Simulation summary

Within r2SCAN meta-GGA, the (101) surface of CaLa2O2 in I4/mmm (12.0 Å film) is found to have a surface energy of 0.62 J m⁻². Within PBEsol+D3(BJ), the (100) surface of monoclinic Ga$_5$InN$_6$ in C2, no. 5 (14.6 Å film) (remark: doubtful: it includes the strain energy of another functional's geometry) is found to have a surface energy of 2.38 J m⁻². Within r2SCAN meta-GGA, the (010) surface of orthorhombic sodium ozonide (NaO$_3$) in Imm2, no. 44 (8.1 Å film) is found to have a surface energy of 0.61 J m⁻². The (100) surface of orthorhombic Ge$_2$Rh$_5$Si in Pbam, no. 55 (5.4 Å film) was studied in DFT (PBEsol), where its surface energy equals 1.95 J m⁻².